Calculated properties

r2SCAN+rVV10 predicts that Tl3Cr2NpSe6 (space group C2/m) has a formation energy per atom of -0.90 eV atom⁻¹.

r²SCAN predicts that orthorhombic YPS (space group Pnma) has a g(E$_F$) of 0.012 per eV per atom.

r²SCAN predicts that orthorhombic intermetallic BaMgRhIn$_3$ (space group Pmma) has a shear modulus G of 21.5 GPa, a Young's modulus E of 55.9 GPa, a Poisson ratio (ν) of 0.30, a density of 6.70 g cm⁻³, a bulk modulus under hydrostatic loading of 44.6 GPa and an A$_U$ of 3.1.

r²SCAN predicts that orthorhombic intermetallic Sc$_3$Au (space group Immm) has a R at λ = 450 nm of 44 %, a R at λ = 550 nm of 51 %, a R at λ = 633 nm of 51 % and a R at λ = 650 nm of 52 %.

r²SCAN predicts that Ba2MgAu4Sn3 (space group P-4m2) has a tin 5p occupation number per atom of 3.4 and a normalized first moment of the occupied Sn 5p projected density of states about E$_F$ of -2.71 eV.

r2SCAN+rVV10 predicts that orthorhombic CsPtS$_2$ (cesium platinum sulfide) (space group Cmcm) has a net magnetic moment μ of 0.00 μB per atom.

r²SCAN predicts that PbCdO3 (space group Pnma) has an electron effective mass along b of 0.11 m₀, a conduction-band effective mass along c of 0.14 m₀ and a conduction-band effective mass along a of 0.16 m₀.

r²SCAN predicts that RhGa2Al6 (space group P-62m) has a bulk elastic modulus of 91 GPa.